First-principles data

crystal  functional  remark  result
MoS2 on WSeTe  r2SCAN+rVV10  -  E_b 18.0 meV Å⁻²; interlayer spacing 3.64 angstrom; interface dipole barrier 0.141 eV
Li on InGaP2(110)  r2SCAN with HSE06 band edges  this method failed a lab check: a barrier's change between two contacts on one III–V crystal; this method failed a lab check: a barrier's change between two nitrides or other such compounds on Si or Ge  electron injection barrier -0.157 eV; hole injection barrier 1.89 eV
GdVO4(100) covered by Pd(111)  r2SCAN+rVV10 with HSE06 band edges  this method failed a lab check: a barrier's change between two metals on one substrate; 4f levels left out  electron injection barrier 0.839 eV; hole injection barrier 3.62 eV
film of Hf3Te2(001) on Mg(10-10)  r2SCAN+rVV10  -  separation work 0.540 J m⁻²; shortest nearest-neighbour distance across the interface 2.94 angstrom; junction contact potential 0.572 eV
junction between LaScO3 and BaZrO3 (substrate: La0.5Y0.5LuO3(001))  a dielectric-dependent hybrid with spin–orbit coupling  -  band offset VBM(LaScO3) − VBM(BaZrO3) 0.379 eV; computed band gap of LaScO3 6.06 eV; computed band gap of BaZrO3 5.27 eV
ZnSe(110)/LiBr(110) heterointerface, fit 3  r2SCAN+rVV10 with HSE06 band edges  -  band offset VBM(ZnSe) − VBM(LiBr) 1.76 eV; band offset CBM(ZnSe) − CBM(LiBr) -2.03 eV
film of Ti3Se4(10-10) on ZrGeTe4(010)  r2SCAN+rVV10  this method failed a lab check: work of separation  separation work 0.830 J m⁻²
junction between In0.0625Ga0.9375As0.9375P0.0625 and AlGaAs (Al content 68.75%) (substrate: In0.0625Al0.9375As(001))  HSE06 with spin–orbit coupling  -  band offset CBM(Al0.6875Ga0.3125As) − CBM(In0.0625Ga0.9375As0.9375P0.0625) 0.360 eV; band offset VBM(In0.0625Ga0.9375As0.9375P0.0625) − VBM(Al0.6875Ga0.3125As) 0.380 eV; computed band gap of In0.0625Ga0.9375As0.9375P0.0625 1.18 eV; computed band gap of Al0.6875Ga0.3125As 1.92 eV